First-principles data

* BiAgRb<sub>2</sub>I<sub>6</sub> [P-3], gap: HSE06: the Bethe-Salpeter equation (on r2SCAN's bands, from HSE06's gap) photon energy of the first bright exciton (counted from HSE06's gap) 2.53 eV